{"compound": "mercuric bromide", "space_group": "Cmc2_1", "experimental value": "band gap 3.5 eV (end member of Hg(BrxI1-x)2)", "method": "HSE06@PBE", "computed band gap [eV]": 3.31}
{"compound": "MgRuCo2C", "space_group": "P4/mmm", "system": "-1.5% biaxial strain in the (001) plane", "method": "PBEsol", "a-axis length [Å]": 3.718, "lattice parameter c [Å]": 3.997, "ρ_calc [g/cc]": 7.670, "mean nearest-neighbour distance [Å]": 2.041, "min. Ru–1NN distance [Å]": 1.998, "maximum first-shell Ru–neighbour separation r_max [Å]": 1.998}
{"compound": "Nb5Ag2", "space_group": "I4/mmm", "system": "+2.4% biaxial strain in the (110) plane, other dimensions held", "method": "r2SCAN", "DOS within ~0.2 eV of EF [states/eV per atom]": 0.860, "ΔE vs. the undeformed cell [meV/atom]": 19.05, "average in-plane normal stress (+ tensile, − compressive) [GPa]": 7.056}
{"compound": "Co4Cu5Ni", "space_group": "P2/m", "system": "-0.8% uniaxial strain along [100]", "method": "PET-OMat-S (machine-learned potential)", "V/N [Å³/atom]": 11.3}
{"compound": "Mn2Co2Al7", "space_group": "C2/m", "system": "+2% biaxial strain in the (001) plane", "method": "MACE-MPA-0 (machine-learned potential)", "ΔE vs. the undeformed cell [meV/atom]": 6.700, "average in-plane normal stress (+ tensile, − compressive) [GPa]": 3.855}
{"compound": "Al2GeSe", "space_group": "I-42d", "system": "at 4 GPa", "method": "evGW0@r2SCAN", "computed band gap [eV]": 1.86}
{"compound": "SrPbCu4O6", "space_group": "C2/m", "system": "-1.5% uniaxial strain along [100]", "method": "r2SCAN", "a-axis length [Å]": 7.724, "lattice parameter b [Å]": 7.151, "lattice parameter c [Å]": 6.140, "ρ_calc [g/cc]": 6.657, "mean nearest-neighbour distance [Å]": 2.031, "min. Sr–1NN distance [Å]": 2.631}
{"compound": "B2 NiTi", "system": "at 8 GPa", "experimental value": "NiTi (austenite, Pm-3m) at ambient pressure: band gap 0 eV (metallic, no gap)", "method": "HSE06", "computed band gap [eV]": 0.00}
{"compound": "LaY3Hf4O14", "space_group": "R-3m", "system": "-1.5% biaxial strain in the (0001) plane, other dimensions held", "method": "PBEsol", "average in-plane normal stress (+ tensile, − compressive) [GPa]": -7.035}
{"compound": "Ca2CdO3", "space_group": "P-3m1", "method": "mBEEF", "E_form [eV/atom]": -2.54}
{"compound": "InAlPAs", "space_group": "Pmm2", "method": "TPSSh", "computed band gap [eV]": 1.78}
{"compound": "Ni4IrCu2", "space_group": "C2/m", "method": "HSE06", "computed band gap [eV]": 0.00}
{"compound": "Zr5Tl", "space_group": "Cmmm", "system": "+1.6% biaxial strain in the (010) plane", "method": "r2SCAN", "maximum first-shell Zr–neighbour separation r_max [Å]": 3.216, "ε⊥ (normal to the (010) plane) [%]": -2.174}
{"compound": "Mg2YAsO6", "space_group": "R3", "method": "SevenNet-l3i5 (machine-learned potential)", "E_form [eV/atom]": -2.39}
{"compound": "Ti3V2N4", "space_group": "C2/m", "method": "r2SCAN", "E_form [eV/atom]": -1.63}
{"compound": "cobalt(III) chloride", "space_group": "C2/m", "method": "r2SCAN+rVV10", "V/N [Å³/atom]": 19.8}